{"compound": "Ti₂TaRh₅", "space_group": "Pbam, #55", "method": "DFT-r2SCAN", "unscreened plasma energy of free electrons [eV]": 2.68, "least unscreened plasma energy over polarisations [eV]": 2.30, "lowest plasmon [eV]": 10.94, "sunlight absorbed by an opaque piece [%]": 41, "daylight through a 10 nm film [%]": 15, "width of hyperbolic range [eV]": 0.00}